Task: estimate the PBEsol on HSE06 geometries result for Sr(Hf) in monoclinic HfO2 (space group P21/c, monoclinic) (charge -1, spin 1/2, about C1 symmetry, nucleus: Hf with 7 O at 2.04 to 2.21 Å, 3.09 Å from the atom with the most spin) (remark: this charge is never the stable one; the isotropic part lacks core polarization).
Answer: isotropic ¹⁷⁷Hf hyperfine coupling a -6.64 MHz and axial ¹⁷⁷Hf hyperfine coupling b (A∥ = a + 2b) -0.24 MHz